a C vacancy near the interface of SiO2 on 4H-SiC(11-20), 2.3 Å into the 4H-SiC from interface 1, at a site bonded to 4 Si by DFT (r2SCAN) (remark: one site in one model; one charge is only metastable; the carrier is trapped on other atoms nearby; involves a charge that breaks a bond of the interface's own; the same calculation in HSE06 missed its lab check) → (+2/+1) charge transition level above the VBM of 4H-SiC -0.36 eV